Calculated properties

compound; space group; method; bulk modulus [GPa]
LaIrSi; I41md; PBE; 116